Calculated properties

amorphous phase of In-Ga-Zn-O with 1:3:2 cation stoichiometry, Ga atom (bonded to 4 O; 2.73 Å from the defect) at interstitial H (charge -1; as a hydroxyl; nearest metals Ga at 2.3 Å, Zn at 2.6 Å, Ga at 2.7 Å, Zn at 2.9 Å and Zn at 3.3 Å)
functional: LAK on r2SCAN geometries
remark: such values missed their lab check; a learned potential made the glass; metals trap two of the electrons, and in HSE06 such forms are almost never as stable as charge +1
quadrupole coupling C_Q of ⁷¹Ga: 20.1 MHz

amorphous Ga-Zn oxide (Ga:Zn = 1:5), Ga atom (bonded to 4 O; to 5 O without the defect; 2.33 Å from the defect) at an O vacancy (charge 0; the missing O was bonded to 1 Ga and 3 Zn; nearest metals Zn at 1.3 Å, Zn at 1.6 Å, Zn at 1.8 Å, Ga at 2.3 Å and Zn at 3.3 Å)
functional: DFT-r2SCAN
remark: such values missed their lab check; a learned potential made the glass; the sign means little, as η is near 1
quadrupole coupling C_Q of ⁷¹Ga: 11.1 MHz
field-gradient asymmetry η: 0.95

amorphous In-Ga-Zn oxide (In:Ga:Zn = 3:2:1), Ga atom (bonded to 5 O; 3.95 Å from the defect) at interstitial H (charge +1; as a hydroxyl; nearest metals Ga at 2.4 Å, In at 2.6 Å, Zn at 2.6 Å, Ga at 2.8 Å and In at 3.1 Å)
functional: LAK on r2SCAN geometries
remark: such values missed their lab check; a learned potential made the glass
quadrupole coupling C_Q of ⁷¹Ga: -12.4 MHz

amorphous phase of In-Ga-Zn-O with 1:2:1 cation stoichiometry, Ga atom (bonded to 5 O at 1.85 to 2.05 Å), quenched sample no. 4, free of defects
functional: LAK on r2SCAN geometries
remark: such values missed their lab check; a learned potential made the glass
quadrupole coupling C_Q of ⁷¹Ga: 16.6 MHz

amorphous phase of In-Ga-Zn-O with 5:1:3 cation stoichiometry, Ga atom (bonded to 4 O; 2.73 Å from the defect) at interstitial H (charge -1; as a hydroxyl; nearest metals Zn at 2.4 Å, Zn at 2.4 Å, In at 2.7 Å, In at 2.7 Å and Ga at 2.7 Å)
functional: HSE06 on r2SCAN geometries
remark: such values missed their lab check; a learned potential made the glass; it may ionize in a larger cell; metals trap two of the electrons, and in HSE06 such forms are almost never as stable as charge +1; the sign means little, as η is near 1
quadrupole coupling C_Q of ⁷¹Ga: 14.7 MHz

amorphous In-Ga-Zn oxide (In:Ga:Zn = 2:1:1), Ga atom (bonded to 4 O; 3.61 Å from the defect) at interstitial H (charge -1; as H on metal; nearest metals In at 1.8 Å, In at 1.9 Å, Ga at 2.8 Å, In at 3.4 Å and Ga at 3.5 Å)
functional: DFT-r2SCAN
remark: such values missed their lab check; a learned potential made the glass; usually not the lowest form at this charge
quadrupole coupling C_Q of ⁷¹Ga: 21.2 MHz
field-gradient asymmetry η: 0.61

non-crystalline In-Ga oxide of metal composition In:Ga = 1:2, Ga atom (bonded to 4 O at 1.84 to 1.88 Å), quenched sample no. 1, free of defects
functional: LAK on r2SCAN geometries
remark: such values missed their lab check; a learned potential made the glass
quadrupole coupling C_Q of ⁷¹Ga: -16.1 MHz

reduced-density amorphous InGaZnO<sub>4</sub> (ρ = 5.53 g cm⁻³), Ga atom (bonded to 4 O; 3.86 Å from the defect) at an O vacancy (charge +2; the missing O was bonded to 1 In, 1 Ga and 1 Zn; nearest metals Ga at 1.8 Å, Zn at 1.8 Å, In at 2.2 Å, Zn at 2.8 Å and Zn at 3.3 Å)
functional: DFT-r2SCAN
remark: such values missed their lab check; a learned potential made the glass
quadrupole coupling C_Q of ⁷¹Ga: 20.2 MHz
field-gradient asymmetry η: 0.77

non-crystalline In-Ga oxide of metal composition In:Ga = 1:1, Ga atom (bonded to 4 O; 2.92 Å from the defect) at interstitial H (charge -1; as a hydroxyl; nearest metals Ga at 2.4 Å, In at 2.6 Å, Ga at 2.9 Å, Ga at 3.0 Å and Ga at 3.1 Å)
functional: LAK on r2SCAN geometries
remark: such values missed their lab check; a learned potential made the glass; metals trap two of the electrons, and in HSE06 such forms are almost never as stable as charge +1; includes a lasting rearrangement of the glass
quadrupole coupling C_Q of ⁷¹Ga: 17.3 MHz

amorphous phase of In-Ga-Zn-O with 1:3:6 cation stoichiometry, Ga atom (bonded to 4 O; 3.21 Å from the defect) at interstitial H (charge +1; as a hydroxyl; nearest metals Ga at 2.4 Å, Zn at 2.6 Å, Zn at 2.7 Å, Zn at 2.8 Å and Ga at 3.2 Å)
functional: HSE06 on r2SCAN geometries
remark: such values missed their lab check; a learned potential made the glass
quadrupole coupling C_Q of ⁷¹Ga: 10.5 MHz

Ga<sub>2</sub>O<sub>3</sub> (amorphous), Ga atom (bonded to 4 O and 1 H; to 5 O without the defect; 1.92 Å from the defect) at an O vacancy holding two H (charge +2; as one H on metal and a hydroxyl; the missing O was bonded to 3 Ga; nearest metals Ga at 1.8 Å, Ga at 1.9 Å, Ga at 2.2 Å, Ga at 2.8 Å and Ga at 2.9 Å)
functional: LAK on r2SCAN geometries
remark: such values missed their lab check; a learned potential made the glass
quadrupole coupling C_Q of ⁷¹Ga: 8.4 MHz

amorphous phase of In-Ga-Zn-O with 4:2:3 cation stoichiometry, Ga atom (bonded to 4 O at 1.81 to 1.97 Å), quenched sample no. 5, free of defects
functional: HSE06 on r2SCAN geometries
remark: such values missed their lab check; a learned potential made the glass
quadrupole coupling C_Q of ⁷¹Ga: 17.8 MHz

amorphous In-Ga-Zn oxide (In:Ga:Zn = 1:1:2), Ga atom (bonded to 4 O; 3.75 Å from the defect) at an O vacancy holding one H (charge -1; as H on metal; the missing O was bonded to 2 Ga and 1 Zn; nearest metals In at 1.8 Å, Zn at 2.1 Å, Ga at 2.7 Å, In at 3.0 Å and Ga at 3.1 Å)
functional: DFT-r2SCAN
remark: such values missed their lab check; a learned potential made the glass; it may ionize in a larger cell; metals trap two of the electrons, and in HSE06 such forms are almost never as stable as charge +1; the sign means little, as η is near 1
quadrupole coupling C_Q of ⁷¹Ga: 16.8 MHz
field-gradient asymmetry η: 0.92

amorphous In-Ga-Zn oxide (In:Ga:Zn = 5:1:6), Ga atom (bonded to 4 O; 3.42 Å from the defect) at interstitial H (charge -1; as H on metal; nearest metals Zn at 1.7 Å, Zn at 1.8 Å, Zn at 2.7 Å, Zn at 3.1 Å and Zn at 3.2 Å)
functional: HSE06 on r2SCAN geometries
remark: such values missed their lab check; a learned potential made the glass; usually not the lowest form at this charge
quadrupole coupling C_Q of ⁷¹Ga: -10.7 MHz

non-crystalline Ga-Zn oxide of metal composition Ga:Zn = 1:1, Ga atom (bonded to 5 O; 3.48 Å from the defect) at an O vacancy holding one H (charge +1; as H on metal; the missing O was bonded to 3 Ga; nearest metals Ga at 1.7 Å, Ga at 2.0 Å, Ga at 2.7 Å, Zn at 3.2 Å and Zn at 3.2 Å)
functional: LAK on r2SCAN geometries
remark: such values missed their lab check; a learned potential made the glass
quadrupole coupling C_Q of ⁷¹Ga: 22.3 MHz

amorphous In-Ga oxide (In:Ga = 1:5), Ga atom (bonded to 5 O; 3.52 Å from the defect) at interstitial H (charge +1; as a hydroxyl; nearest metals In at 2.4 Å, Ga at 2.5 Å, In at 2.6 Å, Ga at 3.0 Å and Ga at 3.4 Å)
functional: HSE06 on r2SCAN geometries
remark: such values missed their lab check; a learned potential made the glass
quadrupole coupling C_Q of ⁷¹Ga: -13.0 MHz

amorphous phase of In-Ga-Zn-O with 1:1:4 cation stoichiometry, Ga atom (neighbours O at 1.79, 1.82 and 1.87 Å; H at 1.77 Å; nearest metal In at 3.18 Å; 1.77 Å from the defect) at an O vacancy holding two H (charge +2; as one H on metal and a hydroxyl; the missing O was bonded to 2 Ga and 1 Zn; nearest metals Ga at 1.8 Å, Zn at 1.9 Å, Ga at 2.0 Å, Ga at 3.2 Å and Ga at 3.4 Å)
functional: DFT-r2SCAN
remark: such values missed their lab check; a learned potential made the glass
quadrupole coupling C_Q of ⁷¹Ga: 22.6 MHz
field-gradient asymmetry η: 0.68

amorphous phase of In-Ga-Zn-O with 3:1:2 cation stoichiometry, Ga atom (bonded to 4 O; 3.76 Å from the defect) at an O vacancy holding one H (charge +1; as H on metal; the missing O was bonded to 4 In; nearest metals In at 2.0 Å, In at 2.3 Å, In at 2.4 Å, In at 2.4 Å and In at 3.4 Å)
functional: DFT-r2SCAN
remark: such values missed their lab check; a learned potential made the glass; the structure isn't a minimum in HSE06; includes a lasting rearrangement of the glass
quadrupole coupling C_Q of ⁷¹Ga: -17.4 MHz
field-gradient asymmetry η: 0.06

amorphous phase of In-Ga-Zn-O with 1:4:1 cation stoichiometry, Ga atom (bonded to 5 O at 1.87 to 2.06 Å), quenched sample no. 2, free of defects
functional: r2SCAN with semicore states
remark: such values missed their lab check; a learned potential made the glass
quadrupole coupling C_Q of ⁷¹Ga: 12.0 MHz

amorphous Ga-Zn oxide (Ga:Zn = 5:1), Ga atom (bonded to 4 O; to 5 O without the defect; 3.69 Å from the defect) at an O vacancy (charge +2; the missing O was bonded to 3 Ga and 1 Zn; nearest metals Ga at 1.9 Å, Zn at 2.4 Å, Ga at 2.4 Å, Ga at 2.5 Å and Ga at 3.2 Å)
functional: HSE06 on r2SCAN geometries
remark: such values missed their lab check; a learned potential made the glass
quadrupole coupling C_Q of ⁷¹Ga: -16.4 MHz

amorphous phase of In-Ga-Zn-O with 2:1:2 cation stoichiometry, Ga atom (neighbours O at 1.89, 1.90, 1.92 and 2.10 Å; H at 1.71 Å; nearest metal In at 3.11 Å; 1.71 Å from the defect) at an O vacancy holding one H (charge +1; as H on metal; the missing O was bonded to 3 In and 1 Ga; nearest metals Ga at 1.9 Å, In at 2.2 Å, In at 2.4 Å, In at 2.5 Å and Ga at 3.4 Å)
functional: HSE06 on r2SCAN geometries
remark: such values missed their lab check; a learned potential made the glass
quadrupole coupling C_Q of ⁷¹Ga: 7.5 MHz
field-gradient asymmetry η: 0.72

amorphous In-Ga-Zn oxide (In:Ga:Zn = 2:2:1), Ga atom (bonded to 4 O at 1.85 to 1.90 Å) (the lower in coupling of 2 such), defect-free, quenched sample 7
functional: r2SCAN with semicore states
remark: such values missed their lab check; a learned potential made the glass
quadrupole coupling C_Q of ⁷¹Ga: 11.9 MHz